DFT results

pristine molybdenum (110) substrate, surface Mo atom (bonded to 10 Mo, and to S of the adsorbate; level with the adsorbate-free surface's top heavy atom; one of 2 alike) beside the adsorbed product of the step EtSH → SEt* + H* (EtSH dissociates at a bond to H), adsorption density 0.89 nm⁻² by PBEsol ΔSCF on r2SCAN+rVV10 geometries (remark: its lab check passed, but had no case like this; the product may have lower forms) => Fermi-referenced Mo 3d5/2 XPS binding energy calibrated to a single measured peak 227.70 eV, Mo 3d5/2 core-level shift with respect to the substrate line -0.19 eV